RPBE on rescaled rev-vdW-DF2 geometries run on Cu substituting for one Mo atom at a depth of 1.7 Å in Si-terminated hexagonal MoSi2(10-11) (remark: the same calculation in rev-vdW-DF2 missed its lab check on pure metals) finished: E_sub (Cu replacing Mo, solid Cu and Mo as references) = 1.94 eV, solute segregation energy (zero at the corresponding site 4.6 Å deep, negative where this site is more stable) = -0.77 eV
BEEF-vdW on rescaled rev-vdW-DF2 geometries run on single Ta dopant replacing a host atom 1.8 Å under the Cu(100) surface (remark: the same calculation in rev-vdW-DF2 missed its lab check on pure metals) finished: E_sub (Ta replacing Cu, solid Ta and Cu as references) = 1.12 eV, solute segregation energy (zero at the corresponding site 5.4 Å deep, negative where this site is more stable) = -0.05 eV
rev-vdW-DF2 run on Ni in place of one Ru atom 4.6 Å below the Ru(10-10) surface (remark: this method missed its lab check on pure metals) finished: formation energy of substitutional Ni with respect to elemental solid Ru and ferromagnetic bulk Ni = 0.32 eV
RPBE on rescaled rev-vdW-DF2 geometries run on one N atom filling a single Ni vacancy 2.1 Å beneath the Al/Ni-terminated (110) facet of NiAl, N shifts off the site during geometry optimization (remark: the same calculation in rev-vdW-DF2 missed its lab check on pure metals; metastable, as the impurity lies lower away from the site) finished: substitution energy of N for Ni (N referenced to gas-phase NH3 minus 3/2 H2, Ni to ferromagnetic bulk Ni) = 2.62 eV, solute segregation energy (zero at the corresponding site 4.2 Å deep, negative where this site is more stable) = -0.04 eV
RPBE on rescaled rev-vdW-DF2 geometries run on substitutional W atom in the top layer of Rh(111) (remark: the same calculation in rev-vdW-DF2 missed its lab check on pure metals) finished: E_sub (W replacing Rh, solid W and Rh as references) = -0.54 eV, solute segregation energy (zero at the corresponding site 4.3 Å deep, negative where this site is more stable) = 0.53 eV
BEEF-vdW on rescaled rev-vdW-DF2 geometries run on iodine replacing one titanium atom 4.5 Å below the silicon-terminated (021) face of C49-TiSi2, axes a < c < b, I relaxes off the site (remark: the same calculation in rev-vdW-DF2 missed its lab check on pure metals; the real surface would probably be partly covered by its own adatoms; a host atom moved far off its site; metastable, as a structure with a displaced host atom lies over 1 eV lower) finished: substitution energy of I for Ti (I referenced to gas-phase HI minus ½ H2, Ti to solid Ti) = 6.76 eV
rev-vdW-DF2 run on Si-terminated Mo3Si(110) with one Mo atom 1.5 Å below the surface replaced by C, C shifts off the site during geometry optimization (remark: this method missed its lab check on pure metals) finished: ΔE_sub for C replacing Mo, with μ(C) = E(CH4, gas) − 2 E(H2, gas) and μ(Mo) = E(solid Mo) per atom = 3.63 eV, solute segregation energy (zero at the corresponding site 4.1 Å deep, negative where this site is more stable) = -0.41 eV
PBEsol on r2SCAN geometries run on Al on Mo's site in amorphous Mo2C, mean over sites (remark: not checked against measurements; a learned potential made the glass) finished: formation energy of the substitutional atom, bulk Al and Mo references = -0.07 eV
r2SCAN+rVV10 on rescaled rev-vdW-DF2 geometries run on Si-terminated TaSi2(10-12) with one Ta atom 0.8 Å below the surface replaced by In, In shifts off the site during geometry optimization (remark: the same calculation in rev-vdW-DF2 missed its lab check on pure metals) finished: In-on-Ta defect formation energy E_f (chemical potentials: gas-phase InH3 − 3/2 H2 for In, elemental solid for Ta) = -0.38 eV, solute segregation energy (zero at the corresponding site 4.2 Å deep, negative where this site is more stable) = -3.02 eV
RPBE on rescaled rev-vdW-DF2 geometries run on Ag_Si in CoSi2(111) (Si termination, depth 6.1 Å) (remark: the same calculation in rev-vdW-DF2 missed its lab check on pure metals; the thin clean slab is slightly more stable with its upper planes slid) finished: E_sub (Ag replacing Si, solid Ag and Si as references) = 2.21 eV
RPBE on rescaled rev-vdW-DF2 geometries run on Si-terminated NbSi2(10-12) with one Nb atom 3.3 Å below the surface replaced by B, B shifts off the site during geometry optimization (remark: the same calculation in rev-vdW-DF2 missed its lab check on pure metals; metastable, as the impurity lies lower away from the site) finished: B-on-Nb defect formation energy E_f (chemical potentials: gas-phase BH3 − 3/2 H2 for B, elemental solid for Nb) = 3.06 eV
RPBE on rescaled rev-vdW-DF2 geometries run on single W dopant replacing a host atom 5.2 Å under the Mo(111) surface (remark: the same calculation in rev-vdW-DF2 missed its lab check on pure metals) finished: E_sub (W replacing Mo, solid W and Mo as references) = 0.02 eV
r2SCAN+rVV10 on rescaled rev-vdW-DF2 geometries run on H in place of one Si atom in the top plane of the Ni/Si-terminated NiSi(111) surface, axes b < a < c, H sits at the side of the vacancy, whose formation is included (remark: the same calculation in rev-vdW-DF2 missed its lab check on pure metals) finished: substitution energy (H taken from gaseous ½ H2, Si returned to solid Si) = 0.65 eV, solute segregation energy (zero at the corresponding site 4.9 Å deep, negative where this site is more stable) = -0.97 eV
BEEF-vdW on rescaled rev-vdW-DF2 geometries run on Pt_Al in Al3Ti(110) (Al termination, depth 1.1 Å) (remark: the same calculation in rev-vdW-DF2 missed its lab check on pure metals) finished: E_sub (Pt replacing Al, solid Pt and Al as references) = -0.71 eV, solute segregation energy (zero at the corresponding site 4.0 Å deep, negative where this site is more stable) = -0.81 eV
BEEF-vdW on rescaled rev-vdW-DF2 geometries run on Br in place of one Si atom 5.3 Å below the Si-terminated ZrSi2(021) surface, axes c < a < b (remark: the same calculation in rev-vdW-DF2 missed its lab check on pure metals) finished: substitution energy of Br for Si (Br referenced to gas-phase HBr minus ½ H2, Si to solid Si) = 1.97 eV
RPBE on rescaled rev-vdW-DF2 geometries run on S_Si in CsCl-type RuSi(110) (Ru/Si termination, site depth 4.2 Å) (remark: the same calculation in rev-vdW-DF2 missed its lab check on pure metals) finished: E_f(S_Si) referenced to H2S(g) − H2(g) and solid Si = 2.56 eV
r2SCAN+rVV10 on rescaled rev-vdW-DF2 geometries run on single B_Al defect in the first atomic layer of RuAl(110) (Al/Ru termination) (remark: the same calculation in rev-vdW-DF2 missed its lab check on pure metals; the slab may have a lower magnetic state) finished: B-on-Al defect formation energy E_f (chemical potentials: gas-phase BH3 − 3/2 H2 for B, elemental solid for Al) = 0.51 eV, solute segregation energy (zero at the corresponding site 4.2 Å deep, negative where this site is more stable) = -0.65 eV
RPBE on rescaled rev-vdW-DF2 geometries run on P in place of one Ni atom 4.4 Å below the Ni-terminated δ-Ni2Si(100) surface, axes b < a < c (remark: the same calculation in rev-vdW-DF2 missed its lab check on pure metals; the clean slab may be magnetic) finished: substitution energy of P for Ni (P referenced to gas-phase PH3 minus 3/2 H2, Ni to ferromagnetic bulk Ni) = 2.31 eV
BEEF-vdW on rescaled rev-vdW-DF2 geometries run on one H-for-Si substitution 2.5 Å deep in tetragonal WSi2(112) with Si termination, H sits at the side of the vacancy, whose formation is included (remark: the same calculation in rev-vdW-DF2 missed its lab check on pure metals) finished: substitution energy (H taken from gaseous ½ H2, Si returned to solid Si) = 1.94 eV, solute segregation energy (zero at the corresponding site 4.4 Å deep, negative where this site is more stable) = -0.51 eV
BEEF-vdW on rescaled rev-vdW-DF2 geometries run on I_Si in IrSi(011) (Si termination, depth 1.5 Å), b < a < c setting (remark: the same calculation in rev-vdW-DF2 missed its lab check on pure metals; a whole plane shifted sideways, so it may depend on the slab's size; metastable, as the impurity lies over 1 eV lower away from the site) finished: substitution energy of I for Si (I referenced to gas-phase HI minus ½ H2, Si to solid Si) = 3.72 eV
r2SCAN+rVV10 on rescaled rev-vdW-DF2 geometries run on Co/Si-terminated CoSi(100) slab with F substituted for one of its top-layer Si atoms, F shifts off the site during geometry optimization (remark: the same calculation in rev-vdW-DF2 missed its lab check on pure metals; the slab may have a lower magnetic state; the clean slab may be magnetic) finished: substitution energy of F for Si (F referenced to gas-phase HF minus ½ H2, Si to solid Si) = 1.57 eV
RPBE on rescaled rev-vdW-DF2 geometries run on Al-terminated (001) surface of θ-CuAl2 with one first-layer Al atom replaced by Ru, Ru shifts off the site during geometry optimization (remark: the same calculation in rev-vdW-DF2 missed its lab check on pure metals; run without spin, though it may be magnetic) finished: E_sub (Ru replacing Al, solid Ru and Al as references) = -0.06 eV, solute segregation energy (zero at the corresponding site 4.7 Å deep, negative where this site is more stable) = 0.09 eV
r2SCAN+rVV10 on rescaled rev-vdW-DF2 geometries run on Br_Si in PtSi(011) (Si termination, depth 3.1 Å), b < a < c setting (remark: the same calculation in rev-vdW-DF2 missed its lab check on pure metals) finished: substitution energy of Br for Si (Br referenced to gas-phase HBr minus ½ H2, Si to solid Si) = 3.65 eV, solute segregation energy (zero at the corresponding site 5.1 Å deep, negative where this site is more stable) = 0.18 eV
RPBE on rescaled rev-vdW-DF2 geometries run on substitutional F atom in the topmost atomic layer of the stepped Ir(211) surface, F shifts off the site during geometry optimization (remark: the same calculation in rev-vdW-DF2 missed its lab check on pure metals; metastable, as the impurity lies lower away from the site) finished: substitution energy of F for Ir (F referenced to gas-phase HF minus ½ H2, Ir to solid Ir) = 0.48 eV, solute segregation energy (zero at the corresponding site 4.6 Å deep, negative where this site is more stable) = -4.17 eV